First-principles data

| compound | space group | case | theory | remark | result |
|---|---|---|---|---|---|
| baddeleyite-type hafnium oxide | - | Ta substitutional on Hf neighboring a S substitutional on O, charge 0, spin 1/2, on the O site with 3 Hf at a mean 2.08 Å, about C1 symmetry | r²SCAN on HSE06 geometries | - | net spin on all the Hf atoms 0.10 electrons; net spin on all the O atoms 0.24 electrons; net spin on all the S atoms 0.03 electrons; net spin on all the Ta atoms 0.63 electrons |
| HZO (HfZrO4) | Pc | Y substitutional on Hf neighboring a Ti substitutional on Hf, polar orthorhombic phase, Hf and Zr in alternate (001) planes, charge 0, spin 1/2, about C1 symmetry | DD-PBE0 on HSE06 geometries | a lower, rearranged state exists | net spin on all the Hf atoms -0.01 electrons; net spin on all the O atoms 1.05 electrons; net spin on all the Ti atoms -0.04 electrons; net spin on all the Y atoms 0.00 electrons; net spin on all the Zr atoms -0.01 electrons |